the orthorhombic TiCu2 (001) surface in Cmcm (8.7 Å thick film) was studied in LDA, where its surface energy equals 1.99 J/m^2. the rhombohedral ordered Mg0.5Cd0.5Te (11-20) surface in R3m (7.0 Å thick film) was studied in LAK, where its ionization potential (IP) equals 5.70 eV.